Simulation summary

With r2SCAN+U, we obtain for Ce5Zr2O12 (C2/m, #12) a ρλ product along the least favorable axis of 329 ×10⁻¹⁶ Ω m² and a current spin polarization of 100 %.

With r²SCAN, we obtain for NiCu12Au3 (P4/mmm, #123) an unscreened free-carrier plasma energy ħω_p of 6.33 eV, a minimum unscreened plasma energy over polarizations of 6.20 eV, a localised surface plasmon Q factor (−ε1/ε2) for 633 nm light of 1.0, a fraction of incident sunlight absorbed by an opaque specimen of 24 %, a visible light transmission (VLT) through a 10 nm film of 34 % and a width of the photon-energy range with hyperbolic dispersion of 0.00 eV.